First-principles data

When Ba_Rb in H4PdRb2 (space group I4/mmm, No. 139) (site fraction 1/8) is calculated with HSE06 hybrid DFT (remark: doubtful), the net spin moment of the cell is 0.250 μB and the largest spin moment on one atom is 0.012 μB.
We ran r2SCAN meta-GGA on the (100) surface of HfMoN2 (space group Pnma) (5.4 Å film) and found that its mean distance to the nearest neighbour is 1.985 Å, its distance between the film's outermost nuclei is 4.672 Å and its shortest distance between two atoms is 1.825 Å.